DFT results

Calculations on Ag on Zn's site next to N on O's site in wurtzite ZnO in P63mc (charge 0, spin 1, about C1 symmetry, nucleus: Zn with 3 O at 1.95 to 1.98 Å and 1 N at 1.98 Å, 1.98 Å from the atom with the most spin) with r²SCAN on HSE06 geometries (remark: the ground state is unsure; the isotropic part lacks core polarization) yield an a_iso(⁶⁷Zn) of -12.8 MHz and a Zn-67 anisotropic HFCC A_dip (A∥ = A_iso + 2A_dip) of 2.14 MHz.